compound & symmetry & system & theory & E_vac − E_VBM [eV] \\
\hline
AlGaNSb(0 1 0) surface & #9 & t_film = 7.5 Å & HISS+SOC & 4.89 \\